PBEsol gives MgHgSeTe (R3m) a bulk modulus B0 of 42 GPa.

MACE-MPA-0 (machine-learned potential) gives cubic MoWV4 (F-43m, No. 216) a bulk modulus B0 of 212 GPa.

PBEsol gives rhombohedral CsClI6 (R-3m, No. 166) a bulk modulus B0 of 10 GPa.

PBEsol gives Ta4WV (P4/mmm) a bulk modulus B0 of 220 GPa.

SevenNet-0 (machine-learned potential) predicts that CrPt2Ni2 (C2/m) (remark: not the ground state) has a bulk modulus B0 of 223 GPa.

vdW-DF2 gives triclinic KGaF3 (P-1, No. 2) a bulk modulus B0 of 24 GPa.

PBEsol gives rhombohedral TiCrC2 (R3m, No. 160) a bulk modulus B0 of 308 GPa.

PBEsol gives Cu3NbSeTe3 (R3m) a bulk modulus B0 of 38 GPa.

PET-OMAD-S (machine-learned potential) gives anti-CdI2-type dititanium oxide (P-3m1, No. 164) a bulk modulus B0 of 180 GPa.

EAM (force field) gives tetragonal Ti4AuAg (P4/mmm, No. 123) (remark: doubtful: it relaxed to a cell whose proportions differ from the given one's by over 8%) a bulk modulus B0 of 104 GPa.

PBEsol gives Ca4YScS6 (C2/m) a bulk modulus B0 of 74 GPa.

PBEsol gives orthorhombic TiMo2TaSi4 (Pmm2, No. 25) a bulk modulus B0 of 189 GPa.

PBEsol gives Pb3CdS4 (Pmmm) a bulk modulus B0 of 64 GPa.

PET-OMAD-S (machine-learned potential) predicts that rhombohedral Ti2Pt2GeSi (R3m, No. 160) has a bulk modulus B0 of 164 GPa.

HSE12s gives tetragonal Y3Hg2Ga (P4/mmm, No. 123) a bulk modulus B0 of 68 GPa.

PET-OMat-S+D3(BJ) (machine-learned potential) gives rhombohedral CdGa4Sb4Te (R3m, No. 160) a bulk modulus B0 of 47 GPa.

PET-OMat-S (machine-learned potential) predicts that Ca2LaNi (P4mm) has a bulk modulus B0 of 29 GPa.

PBEsol predicts that orthorhombic gallium tantalate (Cmmm, No. 65) has a bulk modulus B0 of 206 GPa.

SevenNet-0 (machine-learned potential) predicts that monoclinic BaSr3Ag4Se6 (Cm, No. 8) has a bulk modulus B0 of 39 GPa.

PET-OMAD-S (machine-learned potential) gives tetragonal CuIn3P2Se2 (P-4m2, No. 115) a bulk modulus B0 of 62 GPa.

PET-MAD-S 1.6 (machine-learned potential) predicts that tetragonal GaAl2As2Sb (I-4m2, No. 119) has a bulk modulus B0 of 61 GPa.

HISS+SOC gives tetragonal AgCu2VSe4 (P-42m, No. 111) a bulk modulus B0 of 27 GPa.

PBEsol gives Li2AgBiBr6 (R3) a bulk modulus B0 of 26 GPa.

PET-OMat-S (machine-learned potential) predicts that tetragonal Y2AgCu3 (P4mm, No. 99) has a bulk modulus B0 of 80 GPa.